- amorphous InGaZnO$_4$ (a-InGaZnO$_4$), Ga atom (neighbours O at 1.84, 1.88, 2.01 and 2.02 Å; H at 1.67 Å; nearest metal Zn at 3.11 Å; 1.67 Å from the defect) at an O vacancy holding one H (charge -1; as H on metal; the missing O was bonded to 1 In, 1 Ga and 2 Zn; nearest metals Ga at 1.7 Å, Zn at 2.0 Å, Zn at 2.4 Å, In at 3.1 Å and Ga at 3.2 Å): LAK ΔSCF on r2SCAN geometries (remark: not checked against measurements; a learned potential made the glass; it may ionize in a larger cell; metals trap two of the electrons, and in HSE06 such forms are almost never as stable as charge +1; without the cell's charged background, about 0.2 eV higher per unit of positive charge) Ga 2p core-level binding energy shift relative to the Ga average in the defect-free film -0.51 eV